Simulation summary

ScZr3Ti2 in No. 189 by DFT-r2SCAN => interband part of Im ε(ω) at a photon energy of 0.5 eV 47, interband part of Im ε(ω) at a photon energy of 0.75 eV 66, interband part of Im ε(ω) at a photon energy of 1 eV 52, interband part of Im ε(ω) at a photon energy of 1.25 eV 38, interband part of Im ε(ω) at a photon energy of 1.5 eV 34, interband part of Im ε(ω) at a photon energy of 2 eV 26
Pt2InSn2 in No. 194 by DFT-r2SCAN => interband part of Im ε(ω) at a photon energy of 0.5 eV 45, interband part of Im ε(ω) at a photon energy of 0.75 eV 46, interband part of Im ε(ω) at a photon energy of 1 eV 35, interband part of Im ε(ω) at a photon energy of 1.25 eV 23, interband part of Im ε(ω) at a photon energy of 1.5 eV 17, interband part of Im ε(ω) at a photon energy of 2 eV 15
YNi2Sn in No. 194 by DFT-r2SCAN => mean Y Bader volume 14.9 Å^3, mean Ni Bader volume 16.7 Å^3, mean Sn Bader volume 22.1 Å^3
Y4CoRu in C2/c by DFT-r2SCAN => density of states at the Fermi level 0.72 per eV per atom
KLiPaS3 in No. 11 by r²SCAN+rVV10 => net magnetic moment μ 0.0 μB per atom
CaLaCu2 in No. 38 by DFT-r2SCAN => ħω_p (intraband, unscreened) 3.63 eV, lowest of the three principal unscreened plasma energies 2.50 eV, lowest plasmon energy ħω_pl 11.16 eV, LSPR quality factor −ε′/ε″ (λ = 633 nm) 0.66, solar absorptance of an opaque sample 36 %, luminous transmittance of a 10 nm thick film 41 %
Am(BH4)2 in No. 43 by DFT-r2SCAN => valence-band effective DOS at 300 K 9.7e+19 per cm³, energy offset ΔE to the next same-spin valence band 0.01 eV
Ca3MgPd8 in No. 160 by DFT-r2SCAN => spectral reflectance R(λ) at 450 nm 51 %, spectral reflectance R(λ) at 550 nm 56 %, spectral reflectance R(λ) at 633 nm 62 %, spectral reflectance R(λ) at 650 nm 63 %
CaPdZn4 in No. 216 by DFT-r2SCAN => average Bader charge of Ca 1.32 e, average Bader charge of Pd -0.74 e, average Bader charge of Zn -0.14 e
C8H10Cd2N4O10S in No. 2 by r²SCAN+rVV10 => calculated lowest direct bandgap 4.34 eV
Rb4HgBi2 in No. 166 by r²SCAN shifted to the HSE06 gap + SOC => RI (long-wavelength limit) 2.59, electronic contribution to the dielectric constant 6.73, 589 nm refractive index 3.23, birefringence in the long-wavelength limit 0.802, birefringence at 589 nm 1.877, photon energy at which the direct absorption coefficient reaches 1 μm⁻¹ 1.12 eV
ZrMo2O8 (zirconium(IV) molybdate) in No. 164 by r²SCAN+rVV10 => electric field gradient Vzz at Zr 2.36 ×10²¹ V/m², asymmetry parameter of the electric field gradient at Zr 0.00, Zr NQCC (absolute value) 10.0 MHz, highest pure quadrupole resonance frequency of zirconium 3.01 MHz, electric field gradient Vzz at Mo 2.24 ×10²¹ V/m², asymmetry parameter of the electric field gradient at Mo 0.00
SrBi2SnS6 in No. 146 by r²SCAN shifted to the HSE06 gap + SOC => calculated onset energy in excess of the band gap Eg 0.13 eV, photon energy at which the direct absorption coefficient reaches 10 μm⁻¹ 1.99 eV, absorption coefficient at 589 nm from direct transitions 14 per μm, ideal solar cell efficiency η (thickness L = 0.5 μm, direct absorption) 27.1 %
Li5Cu(PO4)2 in Pm by DFT-r2SCAN => electron effective mass along the b axis 0.48 m_e, electron mass 5° off the [101] direction 0.62 m_e, electron mass 2° off the [10−1] direction 0.68 m_e
Na2Fe2NpO6 in Cm by r²SCAN+U => atomic volume 13 Å^3/atom
SrCo2Sn8 in No. 66, 119Sn Mössbauer spectroscopy by DFT-r2SCAN => mean IS (vs. CaSnO3 or SnO2) 2.27 mm/s